Computed values

1. Cd1 Se3 Zn2 (No. 9): r²SCAN+rVV10 field gradient Vzz (Cd) 1.20 ×10²¹ V/m², field gradient's asymmetry (Cd) 0.49
2. In2 S3 (No. 148): r²SCAN elastic constant (C11) 116 GPa, elastic constant (C12) 49.3 GPa, elastic constant (C13) 33.2 GPa, elastic constant (C33) 92.3 GPa, elastic constant (C44) 18.2 GPa, elastic constant (C14) -1.5 GPa
3. In1 Sr2 Zn1 (No. 225): r²SCAN interband ε2 (0.5 eV) 31, interband ε2 (0.75 eV) 24, interband ε2 (1 eV) 16, interband ε2 (1.25 eV) 17, interband ε2 (1.5 eV) 13, interband ε2 (2 eV) 14
4. Am2 Cu1 Rb1 S4 (No. 63): r²SCAN mean Bader basin volume (Rb) 26.3 Å³, mean Bader basin volume (Cu) 13.4 Å³, mean Bader basin volume (Am) 20.4 Å³, mean Bader basin volume (S) 28.8 Å³